Formula, Symmetry, Method, Polycrystalline longitudinal sound velocity [km s⁻¹], Transverse elastic wave velocity in the polycrystal [km s⁻¹], Debye temperature from elastic constants [K]
Cu7Ge, Fm-3m, DFT-HSE06, 4.787, 2.487, 358.8
monoclinic ordered K0.5Na0.5InI0.5Br1.5, "Pm, No. 6", DFT-PBEsol, 2.578, 1.300, 133.6
trigonal Al9 Sc1 Zr2, "P-3m1, No. 164", DFT-r2SCAN, 7.262, 4.335, 555.4
cubic Cu3 P1 S4, "P-43m, No. 215", PET-OMAD-S (machine-learned potential), 5.656, 2.781, 363.4
orthorhombic B1 Ga1 In2 P1 Sb3, "Pmm2, No. 25", PET-OMAD-S (machine-learned potential), 4.067, 2.149, 241.4
cubic Al1 Li1 Pd1 Zr1, "F-43m, No. 216", PET-OMAD-S (machine-learned potential), 5.485, 2.941, 390.1
tetragonal ordered Hf2.5Ti0.5Fe2Ni, "I4/mmm, No. 139", DFT-PBEsol, 4.684, 2.291, 312.9
orthorhombic ordered Rb0.5K0.5AuSe0.25S0.75, "Imm2, No. 44", DFT-PBEsol, 2.031, 1.090, 118.2
orthorhombic ordered AlP0.8As0.2, "Imm2, No. 44", DFT-PBEsol, 7.354, 4.100, 493.2
cubic Be3 Mg1 Se4, "P-43m, No. 215", SOGGA, 5.351, 2.883, 359.4
YLu5Al2O2, I4/mmm, DFT-PBEsol, 4.327, 2.478, 306.9
orthorhombic As1 Bi3 Pd4 Zr3, "I222, No. 23", DFT-PBEsol, 4.110, 2.025, 238.9